First-principles data

We ran r2SCAN+rVV10 on HgK2Te (Fm-3m, cubic) and found that its bulk modulus is 19 GPa.

When magnesium tantalate (MgTa2O6) (P-31m, trigonal) is calculated with r²SCAN, the electronic permittivity by r2SCAN is 4.27.